Within PBEsol on HSE06 geometries, the nitrogen–fluorine complex (NO–FO) in ZrHfO<sub>4</sub> (#7) (polar orthorhombic phase, Hf and Zr in alternate (001) planes, charge -1, spin 1/2, on the O site with 1 Hf and 2 Zr at a mean 2.11 Å and the O site with 2 Hf and 2 Zr at a mean 2.19 Å, about C1 symmetry, nucleus: Zr with 6 O at 2.11 to 2.41 Å and 1 F at 2.17 Å, with the most spin) (remark: hardly checked against measurements for such a metal; the orbital term is left out, and may be large; the isotropic part lacks core polarization) is found to have a b(⁹¹Zr) (axial hf coupling, A∥ = a + 2b) of -11.1 MHz. Within HSE06 hybrid DFT, platinum incorporated on the zirconium sublattice (PtZr) in monoclinic ZrO<sub>2</sub> (#14) (charge -1, spin 1/2, about C1 symmetry, nucleus: Zr with 7 O at 1.99 to 2.32 Å, 3.97 Å from the atom with the most spin) (remark: hardly checked against measurements for such a metal; this charge is never the stable one; the isotropic part lacks core polarization) is found to have a b(⁹¹Zr) (axial hf coupling, A∥ = a + 2b) of -1.28 MHz. The oxygen–zirconium complex (O<sub>i</sub>–Zr<sub>Hf</sub>) in monoclinic HfO<sub>2</sub> (#14) (charge -1, spin 1/2, about C1 symmetry, nucleus: Zr with 8 O at 2.06 to 2.38 Å, part of the defect, 2.35 Å from the atom with the most spin) was studied in r²SCAN on HSE06 geometries (remark: this charge is never the stable one; the isotropic part lacks core polarization; in a test radical the isotropic part was over 25% off the all-electron value), where its b(⁹¹Zr) (axial hf coupling, A∥ = a + 2b) equals -0.39 MHz. The potassium–zirconium complex (K<sub>i</sub>–Zr<sub>Si</sub>) in quartz (SiO<sub>2</sub>) (#154) (charge 0, spin 1/2, about C1 symmetry, nucleus: Zr with 4 O at 1.98 to 2.03 Å, part of the defect and with the most spin) was studied in r²SCAN on HSE06 geometries (remark: hardly checked against measurements for such a metal; this charge is never the stable one; the orbital term is left out, and may be large; the isotropic part lacks core polarization; in a test radical the isotropic part was over 25% off the all-electron value), where its b(⁹¹Zr) (axial hf coupling, A∥ = a + 2b) equals -3.67 MHz. Zn on Al's site next to Zr on Al's site in alpha-Al2O3 (R-3c) (charge -1, spin 1/2, about C1 symmetry, nucleus: Zr with 6 O at 1.96 to 2.23 Å, part of the defect and with the most spin) was studied in PBEsol on HSE06 geometries (remark: hardly checked against measurements for such a metal; the orbital term is left out, and may be large; the isotropic part lacks core polarization), where its b(⁹¹Zr) (axial hf coupling, A∥ = a + 2b) equals 26.9 MHz. Within DD-PBE0 on HSE06 geometries, La on Zr's site next to N on O's site in ZrSiO4 (I41/amd) (charge 0, spin 1, about Cs symmetry, nucleus: Zr with 7 O at 2.05 to 2.30 Å and 1 N at 2.29 Å, 2.29 Å from the atom with the most spin) (remark: the ground state is unsure; the isotropic part lacks core polarization) is found to have a b(⁹¹Zr) (axial hf coupling, A∥ = a + 2b) of 0.59 MHz.